Simulation summary

GW (G0W0@r²SCAN) gives thortveitite-type Mg2As2O7 (space group C2/m) a calculated band gap of 6.9 eV. r2SCAN meta-GGA predicts that Ca3 Rh2 Sb3 (space group Cmcm) has a states at the Fermi level per eV per atom of its element (Ca 3d) of 0.27, a states at the Fermi level per eV per atom of its element (Rh 4d) of 0.64, a states at the Fermi level per eV per atom of its element (Sb 5s) of 0.024 and a states at the Fermi level per eV per atom of its element (Sb 5p) of 0.37. r2SCAN meta-GGA predicts that CuCd(AsO4)(OH) (space group Pnma) has an energy of formation of -1.2 eV per atom. r2SCAN meta-GGA gives Cl2 F3 Pu2 (space group C2/m) a hole mass (along a) of 7.8 m_e. r2SCAN meta-GGA predicts that Ag8 Ga1 In4 (space group Pmm2) has an interband ε2 (3 eV) of 6.3 and an interband ε2 (5 eV) of 2.9. r²SCAN+rVV10 gives Cu2 Hg1 S1 Si1 Te3 (space group Cm) a shear modulus of 24.2 GPa, a Young's modulus of 63.9 GPa, a Poisson ratio of 0.32, a density of 6.34 g/cm³, a hydrostatic bulk modulus of 59.4 GPa and a universal anisotropy index of 0.94. r2SCAN meta-GGA gives Nb3 Ta2 W3 (space group Immm) a mean Bader basin volume (Ta) of 16.8 Å³, a mean Bader basin volume (Nb) of 14.8 Å³ and a mean Bader basin volume (W) of 19.7 Å³. r²SCAN shifted to the HSE06 gap gives Ac1 O5 Ta1 Zn1 (space group C2/c) a refractive index at long wavelengths of 2.00, an electronic permittivity of 4.01, a refractive index at 589 nm of 2.04, a birefringence at long wavelengths of 0.062, a birefringence at 589 nm of 0.065 and a Abbe number of 36.